First-principles data

Task: estimate the r²SCAN+rVV10 result for MgO(100) on top of RbAu(110).
Answer: interfacial work of separation 0.422 J/m2, minimum interfacial distance 2.94 Å and interfacial dipole energy 0.341 eV